Simulation summary

tetragonal SrTiO₃, rhenium replacing titanium, charge +2, spin 1/2, about C1 symmetry, nucleus: Ti with 6 O at 1.89 to 2.01 Å, 3.95 Å from the atom with the most spin | r2SCAN on HSE06 geometries (remark: hardly checked against measurements for such a metal; some of the distortion may be the host's own; in a test radical the isotropic part was over 25% off the all-electron value) | isotropic hyperfine parameter a for ⁴⁷Ti: 1.09 MHz | axial component of the ⁴⁷Ti hyperfine tensor, (A∥ − a_iso)/2: 0.39 MHz
anatase TiO₂ in I4₁/amd, nickel replacing titanium, charge +2, spin 1, about C2 symmetry, nucleus: Ti with 6 O at 1.81 to 2.16 Å, 2.16 Å from the atom with the most spin, mean of 2 alike | hybrid DFT (HSE06) (remark: hardly checked against measurements for such a metal; a lower, rearranged state exists) | isotropic hyperfine parameter a for ⁴⁷Ti: 1.13 MHz | axial component of the ⁴⁷Ti hyperfine tensor, (A∥ − a_iso)/2: 0.09 MHz
β-Si3N4 in P63/m, Si on N's site next to Ti on Si's site, charge 0, spin 1/2, on the N site with 3 Si at a mean 1.73 Å, about Cs symmetry, nucleus: Ti with 4 N at 2.15 to 2.52 Å and 1 Si at 2.32 Å, part of the defect and with the most spin | DD-PBE0 on HSE06 geometries (remark: transition-metal guests' couplings missed their lab check; much of the isotropic part may be the PAW potential's error; the orbital term is left out, and may be large) | isotropic hyperfine parameter a for ⁴⁷Ti: 41.9 MHz
monoclinic HfO₂ in P2₁/c, carbon–titanium defect pair (C_O–Ti_Hf), charge -1, spin 1/2, on the O site with 4 Hf at a mean 2.20 Å, about C1 symmetry, nucleus: Ti with 6 O at 1.93 to 2.36 Å and 1 C at 1.98 Å, part of the defect, 1.98 Å from the atom with the most spin | PBEsol on HSE06 geometries (remark: transition-metal guests' couplings missed their lab check; this charge is never the stable one; much of the isotropic part may be the PAW potential's error; the orbital term is left out, and may be large) | isotropic hyperfine parameter a for ⁴⁷Ti: 1.86 MHz